DFT results

We ran r²SCAN with a full core hole on an O atom (neighbours In at 2.13 Å (which has 6 O), In at 2.21 Å (6 O), In at 2.31 Å (6 O), In at 2.64 Å (7 O)) in a-InGaO (In:Ga = 3:1) (defect-free, quenched sample 8, 1 eV broadening, energy scale calibrated to ZnO's measured peak) (remark: not checked against measurements; a learned potential made the glass) and found that its O K-edge absorption cross section at the 1st of 2 peaks is 1.16 Mb and its peak absorption cross section at the oxygen K edge (2nd peak out of 2) is 0.82 Mb.
We ran DFT-PBEsol on a cluster of 2 Ru atoms on the bare GaAs(110) surface (lowest form found, including any reaction with the surface) (remark: the same calculation in r2SCAN+rVV10 missed its lab check; an atom lies within the surface; it reacts with the surface, and a lower structure may well be missing) and found that its energy released per atom when isolated adatoms aggregate into the cluster (positive if exothermic) is 0.75 eV and its ΔE per atom relative to bulk metal is 1.29 eV.
When a neutral S atom on Si's site in clean Si(001)-(2×1) with its surface layer replaced by Ge (2.36 nm² cell) is calculated with r²SCAN+rVV10 (remark: this method missed its lab check; includes a rearrangement of the surface; may include the trapping of the dopant's carrier), the E(layer 4, under a dimer row) − E(layer 9) is -1.41 eV.
When substitutional tungsten at the Hf site in the 180° polarization domain wall lying on (100) in Pca2_1 HfO2 (with the tetragonal pattern reversed and the polar layers in register, charge +2, defect at (0, 0, 0) of the non-polar parent's cell, one defect per 51 Å² of wall) is calculated with LDA on r²SCAN+rVV10 geometries (remark: not checked against measurements; uncorrected for its images' field, which can attract the wall), the defect–wall interaction energy, with attraction counted as positive is 0.165 eV and the absolute value of the defect energy difference between the two domains is 0.004 eV.
When solid C12H36ClN2SbSi4 (SMILES C[Si](C)(C)[N]([Sb]([Cl])[N]([Si](C)(C)C)[Si](C)(C)C)[Si](C)(C)C) (molecular crystal, space group P21/c, 4 formula units per primitive cell) is calculated with rev-vdW-DF2, the smallest intermolecular Sb–H separation is 3.18 Å.
When Be on Cd's site in zinc-blende CdTe in F-43m is calculated with r²SCAN+rVV10 with HSE06 band edges, the sole stable charge state is 0.00 e.
When the gas-phase dissociative ionization e⁻ + MoCl5(thf) → MoCl5 + THF⁺ + 2 e⁻ (thf: tetrahydrofuran) is calculated with ωB97M-V//ωB97X-D3(BJ) (remark: not checked against measurements), the 0 K thermochemical threshold energy is 10.11 eV.
We ran HSE06 ΔSCF on r²SCAN geometries on Be_C in 4H-silicon carbide (4H polytype, charge -2, on the C site with 4 Si at 1.89 Å, atom: Si with 3 C at 1.91 to 1.92 Å and 1 Be at 1.95 Å, 1.9 Å from the defect) (remark: such values missed their lab check; metastable, as the same atoms form a lower defect; the frozen core may make Si's shifts 10 to 20% too large) and found that its Si 2p binding energy shift with respect to the corresponding site in the pristine bulk is -2.25 eV and its Si 2p BE shift referenced to the mean over Si sites in the pristine host is -2.23 eV.
We ran r²SCAN+rVV10 on S at the coincidence interface between Mo(110) and bilayer graphene (one solute atom per 1.12 nm², matched at 16:22 surface cells, rotated by 6.2°, graphene strained by -0.1% and -2.6%) (remark: not checked against measurements; an idealized interface, with no sites tried inside the graphene) and found that its solute free-surface segregation energy, Mo fracture surface vs bulk Mo substitutional site (negative if favourable) is -4.65 eV.
We ran DFT (r2SCAN) on Mg-Sn codoped zincblende GaN with 4.17% and 4.17% of the cations replaced, respectively (stress-free, one quasi-random Ga44Mg2Sn2N48 cell) (remark: not checked against measurements) and found that its energy referenced to the wurtzite polymorph is 23.6 meV per formula unit.
When CH3CH2I(ads) → C2H5(ads) + I(ads) on Mo(110) at a Cl precoverage of 8.9 nm⁻² (1.12 nm² cell) is calculated with rev-vdW-DF2 (remark: this method missed its lab check on clean surfaces' barriers; the layer rearranges into a higher form than its reference, and a lower one may exist; the barrier may be too high, as the path starts above the reactants' lowest state; the saddle is mainly another motion than the bond's breaking), the reverse barrier referenced to the products adsorbed separately is 1.02 eV.
We ran rev-vdW-DF2 on the reaction Ir(MeCp)(cod)* → Ir(MeCp)* + cod* on Ir(211) precovered with 7.7 NH per nm² (1.82 nm² cell, cod: 1,5-cyclooctadiene) (remark: DFT didn't follow the whole path) and found that its TS Ir···C distance (bond cleavage) is 2.83 Å, its imaginary frequency of the transition state (magnitude, rigid slab) is 100 cm-1, its transition-state net Bader charge of the adsorbate is 0.54 e and its ΔZPE‡ (forward) is -0.04 eV.
When a regular Si-O bond near the interface of SiO2 on the polar faces of GaN (1.3 Å into the amorphous SiO2 from interface 1, the Ga face, (0001), of GaN against SiO2, total charge 0, reaction: among the atoms of Si-O + HCl, a step that breaks O-H and forms O-H) is calculated with hybrid DFT (HSE06) (remark: one path at one site in one model; not checked against measurements), the E_IS − E(site⁰) − E(HCl, gas) is -1.00 eV and the energy of the reaction-path end point relative to the neutral site and HCl at infinite separation is -1.20 eV.
We ran LC-ωPBE-D3(BJ)/SMD//B3LYP-D4 on Si-O scission by OH⁻(aq) in SiF3-OGa(OH)2(H2O) (Ga silicate cluster) (3 further explicit waters, etchant at 1 mol/L, associative path) (remark: this method missed its lab check; the vibrations don't confirm a saddle; includes the metal's uptake of water; the metal may hold too few waters; forms with a further bridge, which can be much lower, were left out) and found that its ΔG(separated reactants → TS4) at 25 °C (H transfer with Si–O bond breaking) is -31.7 kJ mol⁻¹.
We ran hybrid DFT (HSE06) on the (Zr_Si–Vac_Si) defect complex in alpha-quartz silicon dioxide (net spin 0 μB at charge -2 and 1 μB at charge -3, in a metastable form at charge -2) (remark: it has rearranged away from the named sites; the same atoms are lower as another defect; one charge is never the lowest (negative U); an unsure charge correction) and found that its total mass-weighted distortion ΔQ (-2/-3) is 7.96 amu^½ Å and its largest atomic displacement between the -2 and -3 charge states is 0.82 Å.
We ran DFT (r2SCAN) on an In atom (bonded to 6 O; 3.99 Å from the defect) at interstitial H (charge -1; as a hydroxyl; nearest metals Ga at 2.4 Å, In at 2.7 Å, In at 2.7 Å, In at 2.9 Å and In at 3.1 Å) in non-crystalline In–Ga–Zn oxide with [In]:[Ga]:[Zn] = 4:1:1 (remark: not checked against measurements; a learned potential made the glass; metals trap two of the electrons, and in HSE06 such forms are almost never as stable as charge +1; includes a lasting rearrangement of the glass; without the cell's charged background, about 0.2 eV higher per unit of positive charge; with the core hole its sign may differ) and found that its In 1s binding energy shift without final-state effects, relative to the In average in the defect-free film is -0.22 eV and its initial-state indium 1s core-electron binding energy minus that of the same atom without the defect is -0.51 eV.
We ran PBEsol (partly with r²SCAN force constants) + T-matrix on Mn_Si in diamond cubic silicon in Fd-3m (charge +1, 2 unpaired electrons) (remark: not checked against measurements; leaves out scattering by the defect's spin or reorientation; from a small supercell, whose images affect the defect strongly; sensitive to a small gap between the defect's levels) and found that its frequency of the lowest phonon-scattering resonance, sharp or broad, determined from scattering phase shifts is 2.6 THz.
We ran r²SCAN with semicore states on a Ga atom (bonded to 5 O at 1.90 to 1.96 Å) in Ga2O3 with an amorphous structure (defect-free, quenched sample 8) (remark: such values missed their lab check; a learned potential made the glass) and found that its ⁷¹Ga quadrupolar coupling constant C_Q is 30.5 MHz.
We ran HSE06-D3(BJ)//r²SCAN+rVV10 on the reaction AlCl3(g) → AlCl2* + Cl* (dissociative adsorption; AlCl2 goes to the N atom and Cl to the Al atom) at two top atoms that face each other across a trough (bare Al and bare N) on bare (10-10) face of AlN (1.23 nm² cell) (remark: its k-points omit Γ, so the gap may be too wide) and found that its calculated thin-slab E_g including surface states prior to reaction is 4.17 eV, its E_HOMO − E_vac of the slab before the reaction step is -6.33 eV, its slab LUMO energy relative to vacuum before the reaction step is -2.16 eV, its calculated band gap E_g of the thin slab with surface states at the transition-state geometry is 3.79 eV and its calculated band gap E_g of the thin slab with its surface states in the product-adsorbed configuration is 3.79 eV.
We ran LC-ωPBE-D3(BJ)/SMD//B3LYP-D4 on the reaction HF + Hf(OH)3(NH2) → NH3 + HfF(OH)3 in aqueous solution (undissociated molecules at 1 mol/L in pure water, no explicit solvent) (remark: checked against only a few measurements; the continuum hydrates HF too weakly) and found that its Gibbs free energy change for the reaction at 25 °C is -128.9 kJ mol⁻¹.
When the vapor-phase ligand metathesis of WBr5 with Al(CH3)3 giving W(CH3)Br4 and Al(CH3)2Br is calculated with ωB97X-D3(BJ), the W-C distance (new bond, first product) is 2.09 Å, the Mayer bond order between the newly bonded W and C atoms in the first product is 1.12, the Hirshfeld charge q(W) in the first product is 0.44 e, the newly formed Al–Br bond distance in product 2 is 2.27 Å, the Mayer bond order (MBO) of the newly formed Al–Br bond in the second product is 1.12 and the Hirshfeld partial charge q(Al) in the second product is 0.55 e.
We ran ωB97X-D3(BJ) on the RuCl4 + HCOOH → Ru(HCOO)Cl3 + HCl protolysis transition state in the gas phase (singlet path) and found that its imaginary-mode wavenumber (magnitude) is 105 cm-1 and its Hirshfeld charge of the first reactant fragment is 0.10 e.
We ran PBEsol + Landauer transport on F at the Σ = 17 (410)[001] symmetric tilt boundary in face-centered cubic Cu (substituting for Cu, 3.79 solute atoms per nm²) (remark: the same calculation in r2SCAN missed its lab check on pure metals' clean boundaries; the solute changed the boundary's structure; may not be converged) and found that its change in specific resistance relative to the clean grain boundary is 0.35 fΩ m², its RA is 0.478 fΩ m², its mean electron reflectance is 35.3 % and its Landauer conductance divided by cross-sectional area is 0.7376 ×10¹⁵ S/m².
We ran rev-vdW-DF2 on the reaction Ru(PhEt)(chd)* → Ru(cyclo[CH2CHCHCHCHCH])(PhEt)* + H* on Ru(10-15) precovered with 5.9 NH per nm² (1.69 nm² cell, PhEt: ethylbenzene, chd: 1,3-cyclohexadiene) (remark: this method missed its lab check on clean surfaces' barriers; the barrier may be far too high, as the path may not begin at the reactant's lowest pose; the layer rearranges into a higher form than its reference, and a lower one may exist; the search may have missed a lower arrangement of the layer; the barrier may be too low, as DFT didn't follow the whole path; the clean surface was searched harder than the layer) and found that its E_TS(covered) − E_TS(clean), both relative to the gas phase is 2.98 eV.